Crystal & Case & Method & Remark & Result \\
\hline
pristine iridium (111) substrate & Mg atom (in C5H5Mg; bonded to 5 C, and to 3 Ir of the surface) of reacted MgCp2 (split into C5H5Mg (on Ir) and C5H5 (on Ir)), surface concentration Γ = 0.98 nm⁻² & RPBE ΔSCF on r2SCAN+rVV10 geometries & its lab check passed, but had no case like this; its calibration, in a metal, may not carry over; other products may be lower & Mg 2p3/2 binding energy (referenced to the Fermi level, calibrated to one measured line) 49.56 eV \\
pristine MgO (100) facet & surface Mg atom (bonded to 5 O, and to O of the adsorbate; level with the adsorbate-free surface's top heavy atom; one of 3 alike) beside intact adsorbed Mo(CO)6, surface concentration Γ = 0.71 nm⁻² & PBEsol ΔSCF on r2SCAN+rVV10 geometries & its lab check passed, but had no case like this; its calibration, in a metal, may not carry over; a bond of the surface opens & Mg 2p3/2 BE (vs. E_vac of the adsorbate-free surface, one-point calibration to experiment) 53.67 eV \\